trigonal HfTi3C2 (#164), neutral V_{C} center (next to 6 Ti), 36 atoms per supercell
functional: PBEsol
mean density of states in a window of roughly ±0.4 eV centred on EF: 0.864 states/eV per atom

L10 MnPd, Bi_{Mn} center, substitution level 1/16
functional: EV93
mean density of states in a window of roughly ±0.4 eV centred on EF: 0.422 states/eV per atom
spin polarization near the Fermi level: 2.27 %
total spin magnetic moment of the cell: 3.925 μB
largest atomic spin magnetic moment: 3.962 μB